Calculations on Au on Si's site in α-quartz SiO2 (space group P3221) (charge 0, spin 1/2, about C1 symmetry, nucleus: O with 1 Si at 1.65 Å and 1 Au at 1.88 Å, with the most spin) with HSE06 yield a ¹⁷O A-tensor eigenvalue of smallest magnitude of 42.9 MHz, an intermediate-magnitude principal value of the ¹⁷O hyperfine tensor of 47.4 MHz, a largest-magnitude principal value of the ¹⁷O hyperfine tensor of -130 MHz and a core spin-polarisation contribution to A_iso(¹⁷O) of 47.2 MHz. With HSE06, we obtain for C on O's site next to a vacancy of O in HfO2 (space group Pca21) (charge -1, spin 1/2, on the O site with 3 Hf at a mean 2.10 Å and the O site with 4 Hf at a mean 2.18 Å, about C1 symmetry, nucleus: O with 3 Hf at 2.06 to 2.16 Å, 2.09 Å from the atom with the most spin) (remark: this charge is never the stable one; the electron may be partly the host's own) a ¹⁷O A-tensor eigenvalue of smallest magnitude of -7.14 MHz, an intermediate-magnitude principal value of the ¹⁷O hyperfine tensor of -7.48 MHz, a largest-magnitude principal value of the ¹⁷O hyperfine tensor of -15.6 MHz and a core spin-polarisation contribution to A_iso(¹⁷O) of 1.90 MHz.